Computed values

With PET-OMAD-S+D3(BJ) (machine-learned potential), we obtain for Ta substituting for Zr in ZrSiC2 (P3m1) (1 in 9) a substitution energy E_sub of -0.17 eV.
With MACE-MPA-0 (machine-learned potential), we obtain for Zr incorporated on the Sc sublattice (Zr_Sc) (8-fold site) in scandium germanide Sc5Ge3 (P63/mcm) (1 out of 20) a substitution energy E_sub of 0.16 eV.
With rVV10, we obtain for Sb incorporated on the Sn sublattice (Sb_Sn) (site 3 of 3) in TiSn3S4Se4 (Pm) (1 out of 6) a substitution energy E_sub of 0.68 eV.
With HSE06 hybrid DFT, we obtain for Pt incorporated on the Ag sublattice (Pt_Ag) (4-fold site) in intermetallic LaAg2Al2 (Cmme) (1 out of 12) a substitution energy E_sub of -1.93 eV.
Calculations on Cl incorporated on the Te sublattice (Cl_Te) in 2H-WTe2 (P63/mmc) (1 out of 16) with PET-OMat-S (machine-learned potential) (remark: doubtful: it includes the strain energy of another functional's geometry) yield a substitution energy E_sub of 0.16 eV.
Calculations on Zn incorporated on the Cu sublattice (Zn_Cu) in Sr2Cu2SSeF2 (P4mm) (1 out of 8) with r²SCAN+rVV10 yield a substitution energy E_sub of 1.39 eV.
With SevenNet-l3i5 (machine-learned potential), we obtain for Hf incorporated on the vanadium sublattice (Hf_V) in intermetallic VRh3 (Pm-3m) (1 out of 8) a substitution energy E_sub of -1.64 eV.
Calculations on Cd substituting for Sn in Cu5Sn (F-43m) (1 in 4) with LAK (remark: doubtful: it includes the strain energy of another functional's geometry) yield a substitution energy E_sub of -0.14 eV.
With DFT-LDA, we obtain for Nb incorporated on the Pb sublattice (Nb_Pb) in alpha-PbO (P4/nmm) (1 out of 16) (remark: doubtful: it includes the strain energy of another functional's geometry) a substitution energy E_sub of -0.67 eV.
With r²SCAN-L, we obtain for Nb incorporated on the Al sublattice (Nb_Al) in intermetallic PdAl (P213) (1 out of 16) (remark: doubtful: it includes the strain energy of another functional's geometry) a substitution energy E_sub of 1.69 eV.
Calculations on Ag incorporated on the In sublattice (Ag_In) (8-fold site) in intermetallic In10Sn4Bi (I4/m) (1 out of 20) with r2SCAN meta-GGA yield a substitution energy E_sub of 0.16 eV.
Calculations on Si substituting for Ga in In2GaAs2Sb (P-3m1) (1 in 4) with GGA-PBEsol yield a substitution energy E_sub of 0.34 eV.
Calculations on Te incorporated on the I sublattice (Te_I) (3-fold site) in strontium iodide SrI2 (Pbca) (1 out of 16) with r²SCAN+D3(BJ) yield a substitution energy E_sub of 2.33 eV.
With HSE06 hybrid DFT, we obtain for S incorporated on the P sublattice (S_P) in rubidium cadmium phosphide Rb4CdP2 (R-3m) (1 out of 8) (remark: doubtful) a substitution energy E_sub of -0.80 eV.
Calculations on Sb incorporated on the Zn sublattice (Sb_Zn) (next to 1 Se and 3 Te) in MgZn3Se2Te2 (P3m1) (1 out of 12) with GGA-PBEsol yield a substitution energy E_sub of 2.32 eV.
Calculations on Sb incorporated on the vanadium sublattice (Sb_V) (12-fold site) in vanadium sulfide V5S4 (I4/m) (1 out of 15) with MACE-MPA-0 (machine-learned potential) yield a substitution energy E_sub of 3.20 eV.
Calculations on Bi substituting for Te (site 3 of 7) in CdHg4Zn2Te7 (Imm2) (1 in 14) with HSE06 hybrid DFT (remark: doubtful: it includes the strain energy of another functional's geometry) yield a substitution energy E_sub of 1.80 eV.
With HSE06 hybrid DFT, we obtain for Ge incorporated on the Mg sublattice (Ge_Mg) (6-fold site) in Mg2SiO4 (Cmc21) (1 out of 20) a substitution energy E_sub of 5.85 eV.
With MACE-MPA-0 (machine-learned potential), we obtain for Ga incorporated on the Si sublattice (Ga_Si) in cobalt aluminum silicide Co3Al3Si (R-3m) (1 out of 4) a substitution energy E_sub of 0.17 eV.
With MACE-MPA-0 (machine-learned potential), we obtain for Ge incorporated on the Ga sublattice (Ge_Ga) in intermetallic Mn3Ga (P21/m) (1 out of 8) (remark: doubtful) a substitution energy E_sub of -0.10 eV.
Calculations on B incorporated on the Ge sublattice (B_Ge) (site 9 of 12) in ordered Sn0.0625Ge0.75Si0.1875 (Pm) (1 out of 24) with DFT-LDA yield a substitution energy E_sub of 0.86 eV.
Calculations on Ga incorporated on the Ge sublattice (Ga_Ge) in yttrium nickel aluminum germanide Y3NiAl3Ge2 (P31m) (1 out of 6) with GGA-PBEsol yield a substitution energy E_sub of 0.36 eV.
With r2SCAN meta-GGA, we obtain for Mn incorporated on the vanadium sublattice (Mn_V) (next to 1 Al, 7 Cr and 6 V) in intermetallic V6Cr5Al (C2/m) (1 out of 12) a substitution energy E_sub of 0.36 eV.
With SevenNet-0 (machine-learned potential), we obtain for Hf substituting for Bi (3-fold site) in Bi2TeO5 (Aem2) (1 in 8) (remark: doubtful: it includes the strain energy of another functional's geometry) a substitution energy E_sub of -5.68 eV.